bare Au(111), recoil ejection of Au from the surface, kick along the outward normal to the Au atom, which has 9 Au-Au bonds to the surface and is outermost, 0.87 nm² cell at 0 K, one trajectory after a recoil of 4.587 eV by r²SCAN molecular dynamics => restoring force on Au at 252.41 fs 0.54 eV/Å, restoring force on Au at 330.41 fs 0.19 eV/Å